Formula  Case  Method  Remark  Result
the aqueous cleavage of the Si-As bond of SiH2(OH)-AsH2 (a cluster model of arsenic-doped silicon) by F⁻  3 further explicit waters, etchant at 1 mol/L, associative path  ωB97M-V/C-PCM//B3LYP-D4  this method missed its lab check; the change with temperature is unreliable  log10 of the Eyring rate per bond in s⁻¹ (80 °C, 1 mol/L of etchant) 5.9
aqueous cleavage of the Si-O bond of Si(OH)2-O in the ring Si(OH)2O(Si(OH)2O)2 (a cluster model of strained SiO2) by acid hydrolysis with H3O⁺  associative pathway, 3 additional explicit waters, etchant concentration 1 mol/L  ωB97M-V/C-PCM//B3LYP-D4  this method missed its lab check; the change with temperature is unreliable; probably too high, as the hydronium must stay beside the bond  log10 of the Eyring rate per bond in s⁻¹ (80 °C, 1 mol/L of etchant) -1.4; log10 of the Eyring rate per bond in s⁻¹ (160 °C, 1 mol/L of etchant) -0.9
aqueous-phase hydrolytic cleavage of the Si–Cl bond of SiCl(OH)$_2$-Cl with H$_3$O⁺ as the acid  associative pathway, 3 additional explicit waters, etchant concentration 1 mol/L  DLPNO-CCSD(T)/CBS//B3LYP-D4 plus ωB97M-V/SMD solvation  this method missed its lab check; the change with temperature is unreliable; probably too high, as the hydronium must stay beside the bond  log10 of the Eyring rate per bond in s⁻¹ (80 °C, 1 mol/L of etchant) 0.6; log10 of the Eyring rate per bond in s⁻¹ (160 °C, 1 mol/L of etchant) 1.0
aqueous-phase oxidation, with HO$_2$⁻ as the oxidant, of the germanium–silicon bond in the Ge(OSiH$_3$)$_3$-SiH$_3$ cluster used to model SiGe under its native oxide  stepwise oxidation mechanism, 3 additional explicit waters, etchant concentration 1 mol/L  PBE0-D3(BJ)/SMD//B3LYP-D4  this method missed its lab check; the change with temperature is unreliable; another path, with a much lower barrier, may be taken instead; ωB97M-V's barriers for Ge and SiGe are far above those from measured etch rates  log10 of the Eyring rate per bond in s⁻¹ (80 °C, 1 mol/L of etchant) 7.1